gadolinium orthoferrite (space group R3c, rhombohedral) by r2SCAN+U -> modulus of rigidity 74 GPa, elastic modulus 190 GPa